Simulation summary

DFT-HSE06 run on 3C-silicon carbide, chlorine interstitial defect finished: dNN(Cl–C) at q = +1 = 1.66 Å, dNN(Cl–C) at q = 0 = 1.67 Å